[PBEsol ΔSCF on r2SCAN+rVV10 geometries] H-covered Si(100)-p(2×1) with all dimers doubly occupied (one H per dimer Si), surface Si atom (bonded to H and 2 Si, and to Si of the adsorbate; 0.1 Å above the adsorbate-free surface's top heavy atom; one of 2 alike) beside reacted SiF2 (inserted into a surface Si-Si bond), coverage 0.85 per nm² (remark: its lab check passed, but had no case like this; other products may be lower): silicon 2p3/2 ionisation energy referred to the adsorbate-free surface's vacuum level after calibration against a single measured line = 104.19 eV, Si 2p3/2 core-level shift with respect to the substrate line = 0.20 eV